DFT results

| Formula | System | Method | Remark | log10 of the surface-defect hopping diffusivity in cm²/s at 300 °C, parallel to [11-1] | Base-10 logarithm of the surface mass-transport coefficient δD in cm³ s⁻¹ in the [11-1] direction at 100 °C, stoichiometric material | Base-10 logarithm of the surface mass-transport coefficient δD in cm³ s⁻¹ in the [11-1] direction at 300 °C, stoichiometric material | Base-10 logarithm of the surface mass-transport coefficient δD in cm³ s⁻¹ in the [11-1] direction at 400 °C, stoichiometric material |
|---|---|---|---|---|---|---|---|
| the Mo vacancy on Si-terminated C11b MoSi2(112) | top atoms shifted to the lowest form found in the cut's own cell | RPBE + transition-state theory with r²SCAN vibrations | the same calculation in r2SCAN missed its lab check on pure metals' adatoms; its lowest form is Si vacancy plus Mo vacancy plus Si adatom; a lower path may exist; a lower form of the defect may exist; may depend on the cell's size; may not be converged with the cell's size; this form of the face wouldn't be stable in equilibrium; an unusually large prefactor, for which the harmonic approximation is untested | -35.9 | -78.3 | -53.1 | -46.1 |